Within r2SCAN, silicon-site boron (B$_{\mathrm{Si}}$) in orthorhombic Si$_2$N$_2$O (Cmc2$_1$, no. 36) (most stable configuration of each charge state) (remark: the supercell may bias an open shell's anisotropy; not checked against measurements) is found to have an algebraically smallest eigenvalue of P$_{ij}$, the elastic dipole tensor, in the 0 charge state (positive if the crystal expands) of -8.6 eV, an intermediate eigenvalue of the elastic dipole tensor in charge state 0 (positive for lattice expansion) of -8.0 eV and a largest principal value of the elastic dipole tensor in charge state 0 (positive for lattice expansion) of -6.6 eV.
Within r2SCAN, the fluorine–fluorine complex (F$_{\mathrm{i}}$–F$_{\mathrm{i}}$) in 4H-SiC (P6$_3$mc, no. 186) (most stable configuration of each charge state) (remark: not checked against measurements) is found to have an algebraically smallest eigenvalue of P$_{ij}$, the elastic dipole tensor, in the 0 charge state (positive if the crystal expands) of 13.7 eV, an intermediate eigenvalue of the elastic dipole tensor in charge state 0 (positive for lattice expansion) of 18.0 eV and a largest principal value of the elastic dipole tensor in charge state 0 (positive for lattice expansion) of 41.9 eV.
Within DD-r2SCAN, the aluminum–fluorine complex (Al$_{\mathrm{Hf}}$–F$_{\mathrm{O}}$) in monoclinic HfO$_2$ (P2$_1$/c, no. 14) (most stable configuration of each charge state) (remark: not checked against measurements) is found to have an algebraically smallest eigenvalue of P$_{ij}$, the elastic dipole tensor, in the 0 charge state (positive if the crystal expands) of -11.5 eV, an intermediate eigenvalue of the elastic dipole tensor in charge state 0 (positive for lattice expansion) of -5.3 eV and a largest principal value of the elastic dipole tensor in charge state 0 (positive for lattice expansion) of 0.7 eV.
Within HSE06, aluminum-site antimony (Sb$_{\mathrm{Al}}$) in α-Al$_2$O$_3$ (R$\bar{3}$c, no. 167) (most stable configuration of each charge state) (remark: not checked against measurements) is found to have an algebraically smallest eigenvalue of P$_{ij}$, the elastic dipole tensor, in the 0 charge state (positive if the crystal expands) of 14.2 eV, an intermediate eigenvalue of the elastic dipole tensor in charge state 0 (positive for lattice expansion) of 27.6 eV and a largest principal value of the elastic dipole tensor in charge state 0 (positive for lattice expansion) of 27.6 eV.
P on O's site in wurtzite ZnO (P63mc) (in its lowest form at each charge) was studied in r2SCAN (remark: not checked against measurements), where its algebraically smallest eigenvalue of P$_{ij}$, the elastic dipole tensor, in the 0 charge state (positive if the crystal expands) equals 10.3 eV, its intermediate eigenvalue of the elastic dipole tensor in charge state 0 (positive for lattice expansion) equals 13.1 eV and its largest principal value of the elastic dipole tensor in charge state 0 (positive for lattice expansion) equals 13.2 eV.
Cd on Al's site in wurtzite AlN (P63mc) (in its lowest form at each charge) was studied in HSE06 (remark: not checked against measurements), where its min eig(P$_{ij}$), elastic dipole tensor, q = +1, E$_F$ − E$_{VBM}$ = 0 (positive for expansion) equals 8.2 eV, its P$_2$ (principal elastic dipole components ordered P$_1$ ≤ P$_2$ ≤ P$_3$, positive = expansive), q = +1, E$_F$ = E$_{VBM}$ equals 14.2 eV and its maximum eigenvalue of the elastic dipole tensor P$_{ij}$ for q = +1 and E$_F$ = E$_{VBM}$ (positive = expansive) equals 17.4 eV.
The phosphorus–oxygen complex (P$_{\mathrm{Ge}}$–O$_{\mathrm{i}}$) in Ge (most stable configuration of each charge state) was studied in r2SCAN, where its min eig(P$_{ij}$), elastic dipole tensor, q = +1, E$_F$ − E$_{VBM}$ = 0 (positive for expansion) equals 0.1 eV, its P$_2$ (principal elastic dipole components ordered P$_1$ ≤ P$_2$ ≤ P$_3$, positive = expansive), q = +1, E$_F$ = E$_{VBM}$ equals 0.5 eV and its maximum eigenvalue of the elastic dipole tensor P$_{ij}$ for q = +1 and E$_F$ = E$_{VBM}$ (positive = expansive) equals 13.3 eV.
Within DD-r2SCAN, cobalt at a substitutional site (Co$_{\mathrm{Si}}$) in Si (most stable configuration of each charge state) is found to have an algebraically smallest eigenvalue of P$_{ij}$, the elastic dipole tensor, in the 0 charge state (positive if the crystal expands) of -5.9 eV, an intermediate eigenvalue of the elastic dipole tensor in charge state 0 (positive for lattice expansion) of -5.9 eV and a largest principal value of the elastic dipole tensor in charge state 0 (positive for lattice expansion) of 2.3 eV.
Within HSEsol, the nitrogen–vacancy centre (N$_{\mathrm{C}}$–V$_{\mathrm{C}}$) in cubic diamond (C) (most stable configuration of each charge state) is found to have an algebraically smallest eigenvalue of P$_{ij}$, the elastic dipole tensor, in the 0 charge state (positive if the crystal expands) of -9.3 eV, an intermediate eigenvalue of the elastic dipole tensor in charge state 0 (positive for lattice expansion) of -0.4 eV and a largest principal value of the elastic dipole tensor in charge state 0 (positive for lattice expansion) of 9.0 eV.
Hf on In's site next to a vacancy of Ga in InGaZnO4 (P2/m) (with its cations ordered, in its lowest form at each charge) was studied in HSE06 (remark: the supercell may bias an open shell's anisotropy; not checked against measurements), where its min eig(P$_{ij}$), elastic dipole tensor, q = -1, E$_F$ − E$_{VBM}$ = 0 (positive for expansion) equals 0.0 eV, its P$_2$ (principal elastic dipole components ordered P$_1$ ≤ P$_2$ ≤ P$_3$, positive = expansive), q = -1, E$_F$ = E$_{VBM}$ equals 4.5 eV and its maximum eigenvalue of the elastic dipole tensor P$_{ij}$ for q = -1 and E$_F$ = E$_{VBM}$ (positive = expansive) equals 9.1 eV.
Within DD-r2SCAN, the fluorine–vacancy complex (F$_{\mathrm{O}}$–V$_{\mathrm{O}}$) in alpha-quartz SiO$_2$ (P3$_2$21, no. 154) (most stable configuration of each charge state) (remark: not checked against measurements) is found to have a min eig(P$_{ij}$), elastic dipole tensor, q = +1, E$_F$ − E$_{VBM}$ = 0 (positive for expansion) of -10.5 eV, a P$_2$ (principal elastic dipole components ordered P$_1$ ≤ P$_2$ ≤ P$_3$, positive = expansive), q = +1, E$_F$ = E$_{VBM}$ of -0.5 eV and a maximum eigenvalue of the elastic dipole tensor P$_{ij}$ for q = +1 and E$_F$ = E$_{VBM}$ (positive = expansive) of 1.1 eV.
Within DD-r2SCAN, the phosphorus–hydrogen complex (P$_{\mathrm{Si}}$–H$_{\mathrm{i}}$) in beta-Si$_3$N$_4$ (most stable configuration of each charge state) (remark: not checked against measurements) is found to have an algebraically smallest eigenvalue of P$_{ij}$, the elastic dipole tensor, in the 0 charge state (positive if the crystal expands) of -6.6 eV, an intermediate eigenvalue of the elastic dipole tensor in charge state 0 (positive for lattice expansion) of 6.5 eV and a largest principal value of the elastic dipole tensor in charge state 0 (positive for lattice expansion) of 10.8 eV.
C on O's site next to interstitial H in HfZrO4 (Pc) (an ordered alloy, in its lowest form at each charge) was studied in HSE06 (remark: not checked against measurements), where its min eig(P$_{ij}$), elastic dipole tensor, q = +1, E$_F$ − E$_{VBM}$ = 0 (positive for expansion) equals 3.4 eV, its P$_2$ (principal elastic dipole components ordered P$_1$ ≤ P$_2$ ≤ P$_3$, positive = expansive), q = +1, E$_F$ = E$_{VBM}$ equals 8.4 eV and its maximum eigenvalue of the elastic dipole tensor P$_{ij}$ for q = +1 and E$_F$ = E$_{VBM}$ (positive = expansive) equals 15.6 eV.
Calcium in an interstitial position (Ca$_{\mathrm{i}}$) in beta-Ga$_2$O$_3$ (at the lowest point of the migration energy curve) was studied in HSE06 (remark: a rival form or path lies close; not checked against measurements), where its min eig(P$_{ij}$), elastic dipole tensor, q = +2, E$_F$ − E$_{VBM}$ = 0 (positive for expansion) equals 15.1 eV, its P$_2$ (principal elastic dipole components ordered P$_1$ ≤ P$_2$ ≤ P$_3$, positive = expansive), q = +2, E$_F$ = E$_{VBM}$ equals 18.0 eV and its maximum eigenvalue of the elastic dipole tensor P$_{ij}$ for q = +2 and E$_F$ = E$_{VBM}$ (positive = expansive) equals 32.4 eV.
Within r2SCAN, the hydrogen–hydrogen complex (H$_{\mathrm{i}}$–H$_{\mathrm{i}}$) in hexagonal La$_2$O$_3$ (most stable configuration of each charge state) (remark: not checked against measurements) is found to have an algebraically smallest eigenvalue of P$_{ij}$, the elastic dipole tensor, in the 0 charge state (positive if the crystal expands) of 1.0 eV, an intermediate eigenvalue of the elastic dipole tensor in charge state 0 (positive for lattice expansion) of 2.9 eV and a largest principal value of the elastic dipole tensor in charge state 0 (positive for lattice expansion) of 3.6 eV.
Within PBEsol, aluminum-site indium (In$_{\mathrm{Al}}$) in θ-CuAl$_2$ (remark: not checked against measurements) is found to have a lowest principal elastic dipole moment (positive sign: defect expands the lattice) of 4.4 eV, a middle principal value of the elastic dipole tensor P$_{ij}$ (positive = expands the crystal) of 4.8 eV and a P$_1$ (elastic dipole principal values ordered P$_1$ ≥ P$_2$ ≥ P$_3$, positive for dilatation of the crystal) of 5.6 eV.
Gallium-site antimony (Sb$_{\mathrm{Ga}}$) in GaN (most stable configuration of each charge state) was studied in HSEsol (remark: not checked against measurements), where its min eig(P$_{ij}$), elastic dipole tensor, q = +2, E$_F$ − E$_{VBM}$ = 0 (positive for expansion) equals 5.0 eV, its P$_2$ (principal elastic dipole components ordered P$_1$ ≤ P$_2$ ≤ P$_3$, positive = expansive), q = +2, E$_F$ = E$_{VBM}$ equals 11.8 eV and its maximum eigenvalue of the elastic dipole tensor P$_{ij}$ for q = +2 and E$_F$ = E$_{VBM}$ (positive = expansive) equals 11.8 eV.
Zirconium-site rhenium (Re$_{\mathrm{Zr}}$) in baddeleyite (ZrO$_2$) (most stable configuration of each charge state) was studied in r2SCAN (remark: the supercell may bias an open shell's anisotropy; not checked against measurements), where its algebraically smallest eigenvalue of P$_{ij}$, the elastic dipole tensor, in the 0 charge state (positive if the crystal expands) equals -8.2 eV, its intermediate eigenvalue of the elastic dipole tensor in charge state 0 (positive for lattice expansion) equals -0.5 eV and its largest principal value of the elastic dipole tensor in charge state 0 (positive for lattice expansion) equals 3.5 eV.
Within DD-r2SCAN, the hydrogen–hydrogen complex (H$_{\mathrm{i}}$–H$_{\mathrm{i}}$) in zincblende ZnS (F$\bar{4}$3m, no. 216) (most stable configuration of each charge state) (remark: not checked against measurements) is found to have an algebraically smallest eigenvalue of P$_{ij}$, the elastic dipole tensor, in the 0 charge state (positive if the crystal expands) of 3.0 eV, an intermediate eigenvalue of the elastic dipole tensor in charge state 0 (positive for lattice expansion) of 3.6 eV and a largest principal value of the elastic dipole tensor in charge state 0 (positive for lattice expansion) of 3.6 eV.
Scandium-site silicon (Si$_{\mathrm{Sc}}$) in L12 Al$_3$Sc was studied in RPBE (remark: not checked against measurements), where its lowest principal elastic dipole moment (positive sign: defect expands the lattice) equals -0.7 eV, its middle principal value of the elastic dipole tensor P$_{ij}$ (positive = expands the crystal) equals 0.0 eV and its P$_1$ (elastic dipole principal values ordered P$_1$ ≥ P$_2$ ≥ P$_3$, positive for dilatation of the crystal) equals 0.0 eV.
Within r2SCAN, germanium-site ruthenium (Ru$_{\mathrm{Ge}}$) in argutite (GeO$_2$) (most stable configuration of each charge state) (remark: the supercell may bias an open shell's anisotropy; not checked against measurements) is found to have a min eig(P$_{ij}$), elastic dipole tensor, q = +1, E$_F$ − E$_{VBM}$ = 0 (positive for expansion) of 4.6 eV, a P$_2$ (principal elastic dipole components ordered P$_1$ ≤ P$_2$ ≤ P$_3$, positive = expansive), q = +1, E$_F$ = E$_{VBM}$ of 8.4 eV and a maximum eigenvalue of the elastic dipole tensor P$_{ij}$ for q = +1 and E$_F$ = E$_{VBM}$ (positive = expansive) of 9.7 eV.
Interstitial Br in bixbyite In2O3 (Ia-3) (in the lowest form on its migration path) was studied in r2SCAN (remark: a rival form or path lies close; not checked against measurements), where its min eig(P$_{ij}$), elastic dipole tensor, q = +1, E$_F$ − E$_{VBM}$ = 0 (positive for expansion) equals 18.3 eV, its P$_2$ (principal elastic dipole components ordered P$_1$ ≤ P$_2$ ≤ P$_3$, positive = expansive), q = +1, E$_F$ = E$_{VBM}$ equals 24.7 eV and its maximum eigenvalue of the elastic dipole tensor P$_{ij}$ for q = +1 and E$_F$ = E$_{VBM}$ (positive = expansive) equals 35.0 eV.
Within r2SCAN, arsenic-site chlorine (Cl$_{\mathrm{As}}$) in GaAs (most stable configuration of each charge state) is found to have an algebraically smallest eigenvalue of P$_{ij}$, the elastic dipole tensor, in the 0 charge state (positive if the crystal expands) of -8.4 eV, an intermediate eigenvalue of the elastic dipole tensor in charge state 0 (positive for lattice expansion) of 3.0 eV and a largest principal value of the elastic dipole tensor in charge state 0 (positive for lattice expansion) of 8.3 eV.